Simulation summary

When one additional Br atom incorporated in an amorphous WSi2 matrix (in one cell, at the most stable site, with nearby atoms W 2.50, W 2.57, Si 2.77 Å away) is calculated with r2SCAN (remark: a most stable site has a host atom moved to another place, and a lower one may have been missed; a learned potential made the glass), the lowest of the three normal-mode frequencies of bromine in a rigid host is 140 cm-1, the frequency of the second-lowest of the three bromine vibrational modes with the host held fixed is 186 cm-1 and the vibrational frequency ν_max of Br (highest of 3 modes, fixed host) is 211 cm-1.